Computed values

At the LDA level, SSiY2 (R-3m) shows a density of states within about 0.2 eV of the Fermi energy of 0.300 states/eV per atom and a mean carrier speed at the Fermi energy of 4.223 10⁵ m/s. At the LDA level, BaGe2 (P-3m1) shows a density of states within about 0.2 eV of the Fermi energy of 0.141 states/eV per atom.